Relaxed structures from a DFT study of Ge on Al's site near the interface of amorphous Al2O3 on amorphous InGaZnO4

They can include metastable forms and reference structures, such as a clean host or a free molecule. Learned potentials proposed many of the starting structures, and made any amorphous part.

A periodic cell (Al51Ga20GeIn20O158Zn20, charge +1), relaxed in r2SCAN:
270
Lattice="11 0 0 0 11 0 0 0 25.6374" pbc="T T T"
O 0.418 10.031 0.235
In 2.463 3.891 0.328
Ge 7.369 7.232 0.267
O 5.688 6.875 0.512
Zn 3.442 0.645 0.642
O 7.569 8.934 0.623
Zn 5.901 10.109 0.564
In 3.591 7.436 1.019
O 5.76 3.126 1.141
O 8.357 6.033 1.069
O 1.492 7.839 1.149
In 9.584 9.228 1.134
Ga 5.542 5.046 1.171
O 3.707 5.312 1.264
In 0.073 6.307 1.348
Zn 10.866 3.069 1.468
O 9.001 3.499 1.525
O 3.484 9.85 1.474
O 0.14 1.163 1.607
O 2.944 2.259 1.616
Zn 1.609 9.729 1.833
O 5.79 0.052 2.3
O 0.766 4.543 2.283
Ga 5.906 1.897 2.451
O 8.925 10.567 2.549
O 9.805 7.592 2.603
O 6.279 5.47 2.911
O 4.345 7.705 2.988
Ga 10.456 0.383 3.111
Zn 8.413 5.888 3.064
Ga 2.888 2.06 3.421
Zn 8.819 2.949 3.416
O 0.521 9.816 3.476
In 4.306 9.857 3.478
O 7.341 1.852 3.557
O 1.156 6.77 3.696
O 4.709 2.526 3.81
O 2.891 0.337 3.998
Ga 1.363 4.896 3.994
Ga 10.878 8.067 4.026
Zn 5.011 4.552 4.057
In 7.435 10.785 4.088
O 9.325 4.567 4.244
Zn 2.979 7.102 4.253
In 6.001 7.247 4.317
O 1.726 3.027 4.419
O 10.167 1.544 4.486
O 6.046 9.304 4.492
O 3.246 5.173 4.562
O 7.919 6.828 4.985
O 3.019 8.834 5.098
Zn 1.698 10.244 5.064
Ga 5.611 2.308 5.544
O 6.219 4.056 5.54
O 8.813 10.045 5.5
Zn 0.098 2.996 5.652
O 6.57 0.821 5.844
O 10.702 8.153 5.814
O 0.837 4.934 5.872
In 8.295 4.898 6.002
O 5.034 6.777 6.143
In 2.756 4.024 6.378
In 9.756 0.599 6.46
O 4.045 2.26 6.572
In 8.673 8.212 6.588
O 0.848 10.771 6.725
Zn 0.297 6.536 6.769
In 3.884 8.289 6.946
O 9.608 2.7 6.957
Zn 2.621 0.937 7.189
O 1.403 2.561 7.204
O 4.123 10.397 7.305
Zn 5.635 5.398 7.435
O 9.409 6.284 7.378
O 1.758 7.685 7.608
In 6.344 10.798 7.624
O 7.389 4.473 7.835
O 7.029 8.785 7.784
Ga 0.8 9.289 7.874
O 3.988 4.471 7.989
O 8.416 0.427 8.105
In 8.049 2.565 8.505
O 6.047 1.863 8.588
Ga 4.384 2.706 8.558
O 10.106 9.041 8.612
In 0.23 3.068 8.869
Zn 8.537 5.53 9.043
O 3.294 1.175 9.14
O 4.182 8.329 9.054
Ga 3.862 10.225 9.21
O 5.896 6.12 9.308
O 1.935 9.77 9.335
O 10.935 1.103 9.518
O 9.405 3.801 9.639
Zn 2.261 7.614 9.587
In 6.296 8.155 9.67
O 5.693 10.392 9.775
In 9.338 10.905 9.943
O 1.733 3.897 10.005
Ga 9.995 7.902 10.139
Zn 1.609 0.485 10.174
O 8.321 7.075 10.23
O 4.555 3.41 10.374
Ga 4.707 5.276 10.411
O 0.496 6.917 10.362
Zn 6.093 1.243 10.531
O 8.045 1.484 10.559
O 3.206 6.415 10.78
Ga 2.9 2.981 11.194
O 9.774 9.38 11.291
In 1.261 5.341 11.59
O 2.162 1.397 11.73
In 9.15 2.812 11.726
O 3.373 9.372 11.835
O 5.891 8.496 11.947
Zn 7.539 6.273 11.981
Ga 4.226 7.521 11.989
O 10.938 3.69 12.149
O 5.446 5.935 12.057
O 5.221 1.224 12.225
O 8.13 4.526 12.401
Zn 4.987 10.334 12.41
O 2.874 4.228 12.517
O 10.133 1.113 12.806
Ga 0.956 1.285 13.108
Ga 9.804 8.932 13.091
O 8.303 7.751 13.197
Ga 2.283 9.123 13.335
O 0.552 8.254 13.402
Zn 4.35 4.898 13.471
O 3.261 7.351 13.515
Ga 5.93 2.034 13.684
O 0.629 5.567 13.658
O 7.791 2.185 13.77
Ga 6.694 8.436 13.763
Al 10.992 3.973 13.898
O 1.513 10.751 13.944
O 5.876 3.834 14.016
Al 7.751 4.061 14.064
O 6.243 10.191 14.056
O 0.998 2.61 14.361
Al 0.666 6.96 14.641
O 9.495 9.924 14.583
In 9.299 1.054 14.81
O 9.474 3.84 14.84
O 7.468 5.578 15.036
O 3.118 9.235 15.105
O 5.75 7.616 15.22
Al 3.658 7.514 15.335
O 5.313 1.449 15.371
O 4.144 5.702 15.361
O 10.215 7.214 15.586
O 1.986 6.768 15.746
Al 1.949 10.424 15.687
Al 6.172 10.924 15.663
Al 5.842 5.692 15.849
O 3.07 3.41 15.861
Al 8.658 6.471 16.047
Al 9.842 8.953 16.038
Al 1.401 2.532 16.126
Al 2.489 5.066 16.135
O 7.816 0.279 16.222
O 2.233 0.998 16.319
Al 4.594 2.751 16.426
O 0.699 4.267 16.412
O 8.207 8.23 16.357
O 0.464 9.643 16.396
O 10.534 1.871 16.461
Al 9.845 3.577 16.689
O 5.752 4.092 16.788
O 5.532 9.753 16.799
Al 6.529 8.229 16.93
O 8.075 2.766 17.21
O 8.92 5.126 17.194
O 3.983 7.672 17.299
O 6.654 6.4 17.374
Al 7.302 4.277 17.618
O 2.723 10.139 17.697
Al 7.893 1.119 17.776
O 4.281 1.898 17.927
O 2.605 5.236 17.9
Al 4.206 9.314 17.871
O 1.532 2.534 18.12
Al 0.98 9.551 18.115
Al 2.618 1.02 18.164
Al 2.792 6.892 18.379
Al 1.134 4.319 18.498
O 10.258 3.474 18.558
O 1.387 7.911 18.576
O 10.197 9.058 18.599
O 6.484 0.499 18.669
Al 10.872 1.776 18.684
O 6.792 8.517 18.71
O 9.309 0.776 18.768
O 0.856 0.185 18.853
O 0.092 5.717 18.92
Al 7.219 6.804 19.128
O 7.483 4.678 19.332
Al 9.448 5.015 19.282
Al 10.701 7.409 19.295
O 8.94 6.803 19.375
Al 5.082 1.433 19.457
O 4.588 9.313 19.651
Al 9.461 10.263 19.669
Al 6.393 9.94 19.814
O 3.372 0.779 19.892
O 3.515 6.768 19.995
O 1.865 4.272 20.282
O 5.984 6.372 20.325
O 5.954 2.775 20.381
O 0.409 1.897 20.489
O 7.994 10.13 20.559
Al 0.933 0.18 20.732
Al 6.135 4.602 20.698
O 1.985 9.713 20.817
O 5.625 0.308 20.932
Al 4.888 7.711 20.851
Al 2.98 5.446 21.017
O 0.124 7.45 21.018
Al 3.694 10.316 20.991
O 9.723 4.733 21.067
O 10.408 10.354 21.11
Al 1.306 3.034 21.414
O 6.23 8.732 21.528
O 4.401 4.521 21.587
Al 6.567 1.663 21.678
Al 0.174 5.762 21.803
Al 1.683 8.152 21.781
O 3.662 8.456 22.015
O 1.946 6.326 22.124
O 8.234 2.193 22.194
O 7.133 4.737 22.233
Al 7.618 9.534 22.18
Al 8.741 3.941 22.297
O 2.694 2.419 22.372
O 0.975 0.417 22.554
O 0.603 4.056 22.616
O 3.817 10.963 22.744
Al 4.139 3.285 22.821
Al 10.623 10.205 22.877
O 9.088 9.031 23.035
O 7.117 0.054 23.111
O 5.547 2.194 23.062
Al 2.437 0.897 23.262
O 10.328 6.069 23.322
O 5.126 6.635 23.279
O 0.77 8.827 23.302
Al 6.528 5.732 23.578
Al 8.388 1.249 23.748
Al 4.311 8.116 23.654
Al 5.329 10.996 23.669
Al 9.504 7.48 23.797
O 9.232 3.897 24.05
O 9.924 0.461 24.177
Al 10.979 4.367 24.209
O 7.792 6.914 24.181
O 5.358 9.368 24.401
O 4.036 3.448 24.582
O 2.917 8.046 24.739
O 2.087 0.779 24.937
O 7.489 2.062 25.014
Al 5.682 2.604 24.986
O 6.529 4.554 24.978
Al 1.14 8.455 25.028
O 5.133 0.849 25.242
O 0.442 2.799 25.206
O 0.972 5.308 25.346
Al 0.359 0.909 25.412
O 10.308 7.773 25.363
Ga 8.167 3.734 25.585

A periodic cell (Al51Ga20GeIn20O158Zn20, charge +1), relaxed in r2SCAN:
270
Lattice="11 0 0 0 11 0 0 0 25.6374" pbc="T T T"
O 7.607 9.496 0.243
O 0.304 9.981 0.222
Ga 8.368 3.942 0.341
In 2.618 3.996 0.491
Zn 7.008 0.341 0.734
Zn 3.571 0.62 0.707
O 5.757 7.275 0.71
Ga 5.726 5.249 1.045
In 3.58 7.586 1.06
O 1.429 7.803 1.131
In 9.477 9.128 1.103
O 3.881 5.485 1.228
O 9.053 5.473 1.157
O 5.665 3.187 1.253
In 0.032 6.204 1.258
O 9.11 2.783 1.586
Zn 0.022 2.95 1.645
O 3.375 9.855 1.579
O 0.39 1.017 1.735
O 2.998 2.246 1.662
Zn 1.497 9.751 1.847
O 0.996 4.501 2.198
O 5.859 0.258 2.394
O 8.786 10.672 2.412
Ga 5.803 2.093 2.628
O 9.66 7.631 2.593
O 6.395 5.572 2.845
Zn 8.469 5.89 3.011
Ga 10.36 0.351 3.088
O 4.301 7.726 3.071
Ga 2.832 2.058 3.459
Zn 8.855 2.926 3.494
O 0.407 9.787 3.494
In 4.29 9.895 3.493
O 1.048 6.745 3.679
O 7.197 2.09 3.825
O 4.59 2.673 3.932
Zn 5.005 4.688 3.962
Ga 1.354 4.898 3.996
Ga 10.766 8.043 4.013
O 2.904 0.37 4.122
In 7.372 10.924 4.141
O 9.38 4.576 4.279
Zn 2.882 7.137 4.256
In 6.022 7.322 4.293
O 1.634 3.033 4.405
O 10.102 1.506 4.482
O 6.027 9.383 4.497
O 3.222 5.208 4.56
O 7.929 6.894 4.987
Zn 1.621 10.235 5.045
O 2.949 8.847 5.121
O 8.789 10.068 5.446
Ga 5.69 2.434 5.544
O 6.171 4.235 5.529
Zn 0.104 3.004 5.674
O 10.668 8.159 5.81
O 6.564 0.897 5.94
O 0.863 4.953 5.91
In 8.275 4.987 5.972
O 5.053 6.841 6.129
In 2.788 4.074 6.403
In 9.764 0.572 6.463
O 4.119 2.345 6.619
In 8.655 8.253 6.587
O 0.823 10.777 6.732
Zn 0.276 6.553 6.769
In 3.868 8.311 6.934
O 9.699 2.652 7.016
Zn 2.697 0.957 7.14
O 1.472 2.557 7.189
O 4.115 10.418 7.315
Zn 5.642 5.412 7.372
O 9.386 6.316 7.39
O 1.742 7.697 7.613
In 6.326 10.831 7.671
O 7.407 4.437 7.795
O 7.032 8.827 7.801
Ga 0.8 9.305 7.879
O 8.423 0.419 8.11
O 3.999 4.532 8.051
In 8.068 2.553 8.496
O 6.061 1.879 8.645
Ga 4.399 2.726 8.566
O 10.102 9.053 8.611
In 0.235 3.056 8.818
Zn 8.507 5.521 9.025
O 4.18 8.338 9.048
O 3.304 1.186 9.146
Ga 3.851 10.235 9.222
O 5.928 6.125 9.266
O 1.93 9.776 9.345
O 10.924 1.128 9.565
O 9.412 3.807 9.628
Zn 2.251 7.625 9.577
In 6.291 8.159 9.658
O 5.673 10.4 9.817
In 9.341 10.899 9.946
O 1.726 3.891 9.982
Zn 1.614 0.511 10.149
Ga 9.982 7.889 10.114
O 8.312 7.065 10.225
Ga 4.685 5.286 10.315
O 4.557 3.417 10.385
O 0.489 6.921 10.36
Zn 6.095 1.274 10.562
O 8.051 1.473 10.57
O 3.197 6.414 10.756
Ga 2.893 2.981 11.173
O 9.763 9.36 11.28
In 1.257 5.338 11.562
O 2.186 1.388 11.726
In 9.185 2.823 11.669
O 3.379 9.363 11.836
Zn 7.52 6.242 11.946
O 5.889 8.485 11.945
O 5.434 5.924 12.003
Ga 4.221 7.507 11.971
O 10.963 3.683 12.137
O 5.224 1.224 12.257
O 8.128 4.499 12.378
Zn 5.007 10.328 12.375
O 2.849 4.217 12.51
O 10.141 1.121 12.783
Ga 0.964 1.288 13.081
Ga 9.799 8.89 13.062
O 8.3 7.71 13.192
Ga 2.284 9.118 13.325
Zn 4.357 4.877 13.403
O 0.556 8.245 13.4
O 3.254 7.347 13.506
O 0.644 5.56 13.647
Ga 5.922 2.035 13.716
Ga 6.692 8.416 13.739
O 7.78 2.173 13.808
Al 0.018 3.963 13.881
O 1.504 10.747 13.931
O 5.876 3.844 14.021
Al 7.772 4.037 14.043
O 6.256 10.169 14.06
O 1.019 2.596 14.353
O 9.487 9.905 14.538
Al 0.678 6.948 14.63
In 9.313 1.034 14.767
O 9.496 3.857 14.811
O 7.47 5.548 15.019
O 3.078 9.209 15.133
O 5.727 7.585 15.192
O 4.122 5.664 15.334
Al 3.643 7.48 15.316
O 5.323 1.424 15.407
O 10.222 7.209 15.569
Al 1.902 10.415 15.664
Al 6.205 10.906 15.662
Al 5.824 5.612 15.789
O 1.978 6.738 15.759
O 3.063 3.361 15.889
Al 8.673 6.442 16.003
Al 9.815 8.945 15.992
Al 1.385 2.494 16.126
Al 2.487 5.024 16.126
O 7.86 0.239 16.218
O 8.19 8.195 16.317
O 2.217 0.959 16.354
O 10.522 1.848 16.409
O 0.701 4.235 16.411
O 0.422 9.651 16.405
Al 4.576 2.7 16.467
Al 9.853 3.559 16.655
O 5.735 4.043 16.78
O 5.539 9.734 16.795
Al 6.504 8.168 16.867
O 8.097 2.781 17.138
O 8.927 5.117 17.172
O 6.624 6.349 17.331
O 3.96 7.644 17.287
Al 7.297 4.275 17.573
Al 7.959 1.153 17.723
Al 4.179 9.288 17.814
O 2.701 10.118 17.768
O 2.597 5.207 17.898
O 4.246 1.877 17.989
O 1.515 2.512 18.149
Al 0.939 9.553 18.123
Al 2.594 0.994 18.207
Al 2.724 6.878 18.336
O 10.25 3.449 18.536
Al 1.125 4.303 18.5
O 6.503 0.598 18.578
O 1.329 7.902 18.566
O 10.167 9.07 18.631
O 6.788 8.479 18.652
O 9.302 0.796 18.812
Al 10.88 1.785 18.777
O 0.84 0.175 18.901
O 0.08 5.704 18.888
Al 7.197 6.751 19.061
Al 9.437 4.974 19.245
Al 10.634 7.386 19.243
O 7.45 4.643 19.295
O 8.906 6.759 19.315
Al 5.06 1.457 19.525
Al 6.431 10.067 19.532
O 4.676 9.3 19.595
Al 9.46 10.273 19.708
O 3.321 0.767 19.973
O 3.438 6.805 19.968
O 5.899 6.324 20.214
O 1.842 4.301 20.325
O 0.453 1.913 20.544
O 5.946 2.736 20.488
O 7.921 10.006 20.484
Al 4.874 7.732 20.628
Al 6.132 4.556 20.692
Al 0.99 0.188 20.772
O 5.623 0.234 20.84
O 2.002 9.665 20.869
O 9.745 4.674 20.994
Al 2.932 5.504 21.041
O 10.95 7.444 20.995
Al 3.76 10.304 21.049
O 10.397 10.432 21.149
Al 1.326 3.065 21.48
O 4.374 4.596 21.616
Al 1.406 8.191 21.736
Al 6.611 1.615 21.84
Al 0.034 5.76 21.807
O 6.576 8.138 21.825
O 3.945 8.566 21.911
O 1.846 6.432 22.11
O 7.153 5.032 22.164
Al 7.621 9.544 22.156
O 8.21 2.417 22.318
Al 8.774 4.295 22.442
O 2.708 2.5 22.502
O 1.057 0.418 22.577
O 0.548 4.105 22.662
Al 6.575 6.593 22.805
O 3.894 10.989 22.815
Al 4.187 3.392 22.924
Al 10.59 10.324 22.937
O 6.969 0.043 22.951
O 5.59 2.309 23.149
O 9.765 6.004 23.091
O 9.089 9.16 23.069
Al 2.499 0.918 23.334
O 0.67 8.838 23.286
O 5.03 6.621 23.544
Al 4.13 8.082 23.575
Al 5.377 0.004 23.789
Al 9.385 7.546 23.794
Al 8.752 1.844 23.933
O 10.031 0.629 24.202
O 9.343 3.637 24.21
O 7.62 7.248 24.163
Al 0.139 4.035 24.345
O 5.382 9.231 24.315
O 4.102 3.539 24.678
O 2.833 8.171 24.718
O 2.171 0.618 24.995
Al 1.054 8.456 25.031
Al 5.784 2.746 25.091
O 7.529 1.915 25.204
O 6.748 4.517 25.244
O 1.026 5.24 25.247
Ge 6.581 8.251 25.208
O 5.226 0.875 25.314
O 0.603 2.658 25.34
O 10.291 7.713 25.292
Al 0.466 0.826 25.513

A periodic cell (Al51Ga20GeIn20O158Zn20, charge +1), relaxed in HSE06:
270
Lattice="11 0 0 0 11 0 0 0 25.6374" pbc="T T T"
O 7.591 9.454 0.183
O 0.273 9.906 0.207
Ga 8.347 3.751 0.3
In 2.589 3.95 0.47
Zn 6.971 0.272 0.704
Zn 3.554 0.546 0.682
O 5.764 7.264 0.73
Ga 5.697 5.244 1.086
O 8.986 5.328 1.089
In 3.535 7.529 1.094
O 1.37 7.716 1.115
In 9.45 9.056 1.059
O 5.812 3.208 1.17
O 3.861 5.432 1.197
In 10.962 6.117 1.163
O 3.06 2.221 1.635
O 9.11 2.676 1.605
Zn 0.022 2.872 1.621
O 3.342 9.796 1.579
O 0.397 0.935 1.709
Zn 1.459 9.69 1.82
O 0.951 4.465 2.172
O 5.804 0.282 2.312
O 8.774 10.58 2.394
O 9.65 7.528 2.523
Ga 5.795 2.101 2.58
O 6.366 5.544 2.849
Zn 8.439 5.802 2.953
Ga 10.341 0.288 3.056
O 4.277 7.677 3.075
Ga 2.829 2.023 3.436
Zn 8.857 2.857 3.516
O 0.379 9.72 3.469
In 4.25 9.863 3.477
O 1.066 6.705 3.688
O 7.174 2.036 3.789
O 4.59 2.651 3.891
Ga 10.75 7.964 3.95
Zn 5.001 4.664 4.015
Ga 1.349 4.862 3.97
O 2.872 0.334 4.087
In 7.364 10.909 4.124
O 9.308 4.546 4.262
Zn 2.878 7.1 4.296
In 6.002 7.321 4.293
O 1.611 2.996 4.359
O 6.022 9.374 4.378
O 10.095 1.439 4.455
O 3.208 5.162 4.564
O 7.883 6.882 4.99
Zn 1.587 10.18 5.027
O 2.958 8.832 5.118
Ga 5.666 2.394 5.533
O 6.174 4.184 5.531
O 8.742 10.065 5.465
Zn 0.116 2.974 5.688
O 10.617 8.114 5.737
O 6.533 0.858 5.919
O 0.858 4.926 5.886
In 8.25 4.989 5.962
O 5.028 6.839 6.117
In 2.772 4.051 6.401
In 9.753 0.543 6.462
O 4.104 2.325 6.596
In 8.639 8.227 6.556
Zn 0.272 6.554 6.733
O 0.808 10.747 6.719
In 3.854 8.309 6.938
O 9.693 2.606 6.996
Zn 2.705 0.95 7.147
O 1.465 2.553 7.202
O 4.129 10.404 7.297
Zn 5.629 5.415 7.4
O 9.382 6.313 7.359
O 1.724 7.717 7.611
In 6.359 10.821 7.668
O 7.418 4.447 7.789
O 7.047 8.814 7.791
Ga 0.813 9.33 7.93
O 3.991 4.504 8.006
O 8.433 0.422 8.127
In 8.082 2.56 8.494
O 6.078 1.892 8.64
Ga 4.411 2.729 8.569
O 10.127 9.072 8.658
In 0.247 3.03 8.848
Zn 8.549 5.522 9.013
O 4.192 8.341 9.028
O 3.329 1.181 9.133
Ga 3.881 10.236 9.194
O 5.911 6.129 9.284
O 1.97 9.787 9.358
O 10.97 1.1 9.562
O 9.427 3.79 9.616
Zn 2.258 7.621 9.585
In 6.294 8.153 9.647
O 5.702 10.389 9.772
O 1.695 3.915 10.008
In 9.37 10.915 9.96
Zn 1.664 0.515 10.187
O 8.329 7.065 10.225
Ga 9.987 7.915 10.16
O 4.532 3.447 10.375
Ga 4.705 5.307 10.387
O 0.494 6.943 10.396
Zn 6.139 1.237 10.551
O 8.091 1.486 10.576
O 3.221 6.448 10.774
Ga 2.881 3.032 11.189
O 9.75 9.385 11.318
In 1.237 5.36 11.596
O 2.181 1.442 11.746
In 9.169 2.835 11.724
O 3.379 9.382 11.873
O 5.448 5.949 12.039
Zn 7.544 6.274 11.976
Ga 4.227 7.537 11.998
O 5.892 8.502 11.956
O 5.274 1.225 12.245
O 10.928 3.731 12.169
O 8.126 4.521 12.408
Zn 4.991 10.344 12.439
O 2.86 4.28 12.505
O 10.151 1.152 12.832
Ga 0.973 1.311 13.117
Ga 9.796 8.929 13.113
O 8.297 7.753 13.213
O 0.55 8.274 13.438
Ga 2.283 9.127 13.356
Zn 4.36 4.91 13.453
O 3.269 7.366 13.531
Ga 5.95 2.049 13.705
O 0.626 5.597 13.669
O 7.803 2.203 13.81
Ga 6.69 8.44 13.77
Al 0.001 4.001 13.917
O 1.529 10.772 13.946
O 5.882 3.849 14.027
Al 7.764 4.071 14.076
O 6.249 10.188 14.084
O 1.023 2.643 14.355
O 9.489 9.929 14.6
Al 0.664 6.975 14.667
In 9.305 1.055 14.807
O 9.482 3.885 14.851
O 7.474 5.582 15.058
O 3.105 9.238 15.129
O 5.752 7.615 15.232
Al 3.653 7.516 15.341
O 5.324 1.455 15.383
O 4.142 5.707 15.363
O 10.212 7.232 15.611
Al 1.945 10.447 15.683
Al 6.189 10.935 15.681
Al 5.839 5.69 15.843
O 1.986 6.771 15.769
O 3.078 3.413 15.867
Al 1.397 2.545 16.119
Al 2.493 5.062 16.135
Al 8.655 6.483 16.067
Al 9.836 8.966 16.059
O 7.829 0.305 16.234
O 2.237 1.015 16.323
O 10.53 1.885 16.418
Al 4.603 2.761 16.427
O 0.709 4.274 16.398
O 8.201 8.236 16.384
O 0.465 9.665 16.393
Al 9.847 3.581 16.681
O 5.754 4.099 16.788
O 5.543 9.76 16.812
Al 6.517 8.217 16.937
O 8.082 2.805 17.231
O 8.929 5.141 17.218
O 3.972 7.684 17.302
O 6.65 6.392 17.379
Al 7.291 4.312 17.626
O 2.725 10.176 17.709
Al 7.914 1.156 17.777
Al 4.193 9.328 17.848
O 4.299 1.927 17.938
O 2.601 5.231 17.899
O 1.533 2.54 18.12
Al 0.981 9.578 18.102
Al 2.637 1.056 18.158
Al 2.756 6.896 18.35
O 10.291 3.488 18.533
Al 1.129 4.326 18.494
O 1.387 7.951 18.593
O 10.192 9.08 18.574
O 6.497 0.55 18.66
Al 10.897 1.796 18.72
O 6.732 8.494 18.725
O 9.335 0.814 18.761
O 0.856 0.184 18.879
O 0.107 5.751 18.871
Al 7.207 6.782 19.147
Al 9.461 5.041 19.211
O 7.453 4.733 19.339
O 8.938 6.824 19.349
Al 10.691 7.429 19.276
Al 5.118 1.512 19.474
O 4.56 9.361 19.639
Al 9.501 10.301 19.652
Al 6.39 9.981 19.775
O 3.353 0.882 19.9
O 3.488 6.759 19.957
O 1.863 4.265 20.31
O 5.971 6.398 20.378
O 0.442 1.893 20.506
O 5.97 2.813 20.467
O 8.002 10.172 20.489
Al 0.97 0.179 20.75
Al 4.864 7.778 20.73
Al 6.161 4.631 20.776
O 5.588 0.359 20.894
O 9.768 4.704 20.945
O 2.075 9.748 20.877
Al 3.761 10.469 20.947
Al 2.949 5.471 21.027
O 0.102 7.46 21.006
O 10.435 10.357 21.106
Al 1.316 3.029 21.443
O 6.205 8.794 21.481
O 4.382 4.596 21.672
Al 6.611 1.672 21.791
Al 0.071 5.762 21.791
Al 1.657 8.151 21.759
O 3.63 8.23 22.009
O 1.84 6.281 22.143
Al 7.608 9.632 22.108
O 8.261 2.352 22.242
O 7.184 4.841 22.315
Al 8.88 4.189 22.383
O 2.688 2.44 22.486
O 1.003 0.418 22.57
O 0.458 3.988 22.626
O 3.876 10.92 22.766
Al 4.145 3.338 22.896
Al 10.607 10.227 22.884
O 7.038 0.114 23.011
O 9.047 9.074 22.995
O 5.596 2.331 23.128
O 9.792 5.934 23.082
Al 2.471 0.843 23.307
O 0.735 8.805 23.276
Al 4.121 7.925 23.628
Al 6.587 5.719 23.715
O 5.097 6.526 23.745
Al 9.348 7.475 23.73
Al 5.381 10.916 23.699
Al 8.688 1.706 23.852
O 9.982 0.524 24.181
O 9.319 3.537 24.192
O 7.612 7.154 24.192
O 5.378 9.156 24.239
Al 0.11 3.927 24.313
O 4.079 3.471 24.663
O 2.84 8.079 24.78
O 2.157 0.538 24.971
Al 5.707 2.619 25.029
Al 1.042 8.39 25.013
O 6.716 4.627 25.131
O 5.212 0.8 25.234
O 7.507 1.96 25.181
O 1.003 5.129 25.214
O 10.259 7.657 25.235
Ge 6.555 8.206 25.167
O 0.583 2.567 25.321
Al 0.439 0.742 25.474
